Simulation summary

Q: What does HSE06 (partly with r2SCAN force constants) + T-matrix give for Ge replacing Zr in baddeleyite (ZrO₂) (neutral) (remark: not checked against measurements; the host's anharmonic force constants fit less well than usual)?
A: The lowest resonance frequency of phonon scattering from scattering phase shifts, sharp and broad resonances alike is 8.3 THz.

Task: estimate the PBEsol on r2SCAN geometries result for one impact of a neutral 25 eV O atom on clean m-HfO₂(1̄11) (incident along the normal, on a line that passes 0.80 Å from O 1.2 Å below the top and 1.59 Å from Hf 1.2 Å below the top, slab at 0 K) (remark: not checked against measurements; one trajectory, not a mean).
Answer: permanent energy change from the O impact (relaxed slab with the O and any ejected species at rest, vs. untouched slab and free projectile) -2.17 eV

Task: estimate the r²SCAN result for decohesion between adjacent (101̄0) planes in SiO₂ [P3₁21, trigonal] (α-quartz structure, cut between atomic planes 0.61 Å apart, with Si outermost on one side and O on the other).
Answer: largest site magnetic moment with the two halves pulled rigidly apart by 1.4 Å 0.60 μ_B, largest site magnetic moment with the two halves pulled rigidly apart by 1.9 Å 0.62 μ_B, largest site magnetic moment with the two halves pulled rigidly apart by 2.6 Å 0.74 μ_B and largest site magnetic moment with the two halves pulled rigidly apart by 3.6 Å 0.75 μ_B

Task: estimate the r2SCAN + a Boltzmann size-effect model result for Pt₂W [Immm, orthorhombic] ((010) top surface, current in that plane and perpendicular to [100], single crystal with fully diffuse surfaces) (remark: not checked against measurements; its bulk resistivity comes from a calculation that missed its lab check).
Answer: 295 K resistivity of a square nanowire, 5 nm × 5 nm cross-section 86.3 μΩ·cm, 295 K resistivity of a square nanowire, 10 nm × 10 nm cross-section 62.1 μΩ·cm and 295 K resistivity of a square nanowire, 20 nm × 20 nm cross-section 49.6 μΩ·cm

Task: estimate the r2SCAN molecular dynamics result for a recoiling Si atom in SiGe [F-43m] (bonded to 4 Ge, 144-atom cell at 0 K, kicked along [-1 0.15 0.55], 46° from pointing at a bonded neighbour, on a line that passes 1.1 Å from the Ge atom 4.5 Å ahead, one trajectory after a recoil of 29.7 eV).
Answer: final N_vac(Ge) 0.00, final N_vac(Si) 0.00, number of displaced atoms remaining (interstitial, off-site or antisite) 4, number of replacement atoms (excluding antisites) 1 and final distance of the primary recoil atom from its original lattice site 1.3 Å

Q: What does harmonic transition-state theory on optB88-vdW//rev-vdW-DF2 give for dissociation of adsorbed SiH₃N(CH₃)₂ into adsorbed N(CH₃)₂ and SiH₃ on the Si-terminated (112) surface of tetragonal WSi₂ carrying 14.5 F atoms per nm² (1.24 nm² cell) (remark: the same calculation in rev-vdW-DF2 missed its lab check on clean surfaces' barriers; the layer has a lower arrangement that the search missed; the barrier may be too high, as the path starts above the reactants' lowest state; the surface itself rearranges; the layer rearranges into a higher form than its reference, and a lower one may exist; may include a further rebuilding of the surface; may be too fast, as any rise to the separated fragments isn't counted)?
A: The log10 of the reactive sticking coefficient at 300 °C, neglecting site blocking by the layer is -22.1.

Task: estimate the RPBE on rescaled rev-vdW-DF2 geometries result for subsurface interstitial F under the Si-terminated IrSi(011) surface (axes b < a < c, 1.3 F atoms/nm², most stable site 2.15 to 4.3 Å deep) (remark: the same calculation in rev-vdW-DF2 missed its lab check on pure metals; a whole plane shifted sideways, so it may depend on the slab's size).
Answer: fluorine incorporation energy for μ_F = E(HF) − ½ E(H₂) (gas-phase references, negative if exothermic) 3.32 eV and energy difference ΔE with respect to F at the surface adsorption site 4.77 eV

Q: What does ωB97M-V with measured sublimation enthalpies give for the reaction Ru(CH2CHCHCH2)(PhEt)(g) + 9 H2(g) → Ru(s) + 7/2 C2H4(g) + 5 CH4(g) (PhEt: ethylbenzene) (remark: this method missed its lab check)?
A: The 298 K reaction enthalpy is -4.80 eV.

Q: What does r2SCAN+rVV10 give for a bilayer of GaSe-type GaInTe2 (Te-Ga-In-Te from the bottom) on GaSe-type GaInTe2 (Te-In-Ga-Te from the bottom) in AbbA CbbC stacking (sites lettered from the bottom, anions in capitals) (remark: not checked against measurements)?
A: The highest valence-band energy minus the top-side vacuum energy, at 0.12 of the way from the Γ point to the K point is -5.235 eV, the wavefunction weight on layer 1 from the bottom at the valence band edge E_v is 50 %, the wavefunction weight on layer 2 from the bottom at the valence band edge E_v is 50 %, the vacuum-aligned CBM at M (top-side vacuum reference) is -4.120 eV, the share of the CBM partial charge density in layer 1 from the bottom is 50 % and the share of the CBM partial charge density in layer 2 from the bottom is 50 %.

Task: estimate the PBEsol result for SrZrO₃ in the perovskite structure with 1 vacant Zr site and 2 vacant O sites for every 8 formula units (lowest arrangement found, stress-free, space group P1, pseudocubic axes a ≤ b ≤ c, single domain at 0 K and fixed strain) (remark: not checked against measurements; the perovskite cell is partly reconstructed).
Answer: secant permittivity along c between ±1 MV/cm 25.3, field-induced polarization at 1 MV/cm along c (stiffer field polarity) 2.15 μC/cm2, energy storage density at 1 MV/cm in the stiffer direction along the c axis 1.07 J/cm³, electric polarisation induced by a 1 MV/cm field in the more polarisable sense of the c axis 2.16 μC/cm2 and volumetric energy density stored on charging to 1 MV/cm along c with the softer bias polarity 1.08 J/cm³

Task: estimate the PBE0-D3(BJ)/SMD//B3LYP-D4 with no outer waters result for the aqueous conversion of [Hf(C6H4O2)2(OH)(H2O)2]⁻ (pentagonal bipyramidal, singlet, ligand bound by 4 phenolic O) to [Hf(C6H4O2)2(OH)(H2O)]⁻ (octahedral, singlet, ligand bound by 4 phenolic O) (balanced by liquid water; ligand, in any protonation state: catecholate) (remark: not checked against measurements).
Answer: Gibbs energy change under standard-state conditions at 25 °C -6.1 kJ/mol

Q: What does RPBE + defect scattering theory give for Ni on Co's site near Co on Si's site in CoSi₂ [Fm3̄m, cubic] (remark: not checked against measurements)?
A: The residual resistivity per atomic percent in the dilute limit is 23.2 μΩ cm per at.%.

Task: estimate the optB88-vdW//rev-vdW-DF2 result for CH₃CO* → CH₂CO* + H* on Al/Ru-terminated RuAl(110) (remark: the same calculation in rev-vdW-DF2 missed its lab check).
Answer: activation energy from the adsorbed reactant 0.59 eV

Task: estimate the r2SCAN on r2SCAN+rVV10 geometries result for a Cl atom (bonded to Ge; 4.0 Å above the adsorbate-free surface's top heavy atom) of intact adsorbed GeCl4 on Ir(111), with a quarter layer of O in fcc hollows (2×2) (coverage 0.98 per nm²) (remark: at best metastable, as a reacted form is lower).
Answer: Bader effective charge of chlorine in the ground state -0.48 e, Bader charge on Cl in the core-hole state, including the charge of the hole 0.06 e and change in adsorbate Bader electron population from the ground state to the core-hole state (overestimates electron transfer) 0.75

Q: What does r2SCAN on r2SCAN+rVV10 geometries give for intact adsorbed SiMe2(NMe2)2 on adsorbate-free β-Ga₂O₃(010) (coverage 0.73 per nm²) (remark: the surface is metastable, as it has a lower form; at best metastable, as a reacted form is lower)?
A: The vacuum level (VL) shift due to the adsorbate, referenced to the adsorbate-free surface is -1.77 eV.

Task: estimate the r²SCAN result for an O atom (neighbours Ga at 1.90 Å (which has 4 O), Ga at 1.94 Å (3 O), Zn at 2.09 Å (4 O), In at 2.12 Å (6 O); 2.84 Å from the defect) at an O vacancy holding one H (charge -1; as H on metal; the missing O was bonded to 1 In, 1 Ga and 1 Zn; nearest metals In at 1.7 Å, Ga at 1.8 Å, Ga at 2.7 Å, Ga at 3.1 Å and In at 3.7 Å) in amorphous indium gallium zinc oxide with an atomic ratio of In:Ga:Zn = 3:2:1 (remark: not checked against measurements; a learned potential made the glass; metals trap two of the electrons, and in HSE06 such forms are almost never as stable as charge +1; includes a lasting rearrangement of the glass; without the cell's charged background, about 0.2 eV higher per unit of positive charge; with the core hole its sign may differ).
Answer: initial-state ΔBE(O 1s) vs. the O mean in the defect-free film 0.70 eV and initial-state oxygen 1s core-electron binding energy minus that of the same atom without the defect 0.88 eV